According to HSE, hafnium substituting for silicon (Hf(Si)) in beta-silicon nitride (P6₃/m, no. 176) has an emission width at 300 K (hole capture at charge -1) of 0.74 eV. At the DD-RSH-CAM level, Au on Hf's site in HfZrO4 (P-1) (an ordered alloy) shows an emission width at 300 K (hole capture at charge -2) of 0.77 eV.